Calculated properties

* trigonal AsSeBr (space group P3m1, No. 156): rev-vdW-DF2 extinction coefficient at 193 nm 1.493
* hexagonal PbRhO3 (lead rhodium oxide) (space group P63/mmc, No. 194), using the BaRhO3 cell parameters: MS-B86bl (remark: doubtful) extinction coefficient at 193 nm 1.908
* trigonal Na2BeGeP2 (space group P3m1, No. 156): PBEsol extinction coefficient at 193 nm 2.405
* cubic CaGeSe2 (space group Fd-3m, No. 227): PBEsol extinction coefficient at 193 nm 1.994